First-principles data

Formula & Space group & Method & Remark & Mixing energy relative to PtGe and PdGe in the Pnma structure [meV atom⁻¹] \\
\hline
PdPtGe2 & Pmn21 & rSCAN & doubtful: it includes the strain energy of another functional's geometry & -13.63 \\